Calculated properties

Compound	Case	Method	Remark	Mean internuclear distance r of the bonds taking part in the stretch [Å]
a-SiO₂ surface at a coverage of 4.1 OH/nm²	band of the Si-O stretch of OH bonded to Ru and Si (mixed with the Si-O stretch of OH bonded to Si; one mode per cell) at the reacting site before the step O-H* + O-Ru(C5H5)* → (O)2Ru* + CpH (earlier: RuCp2 binds at O-H and loses Cp as CpH), computational cell 1.5 nm² in area	PBEsol	one small patch, and a learned potential made the glass	1.647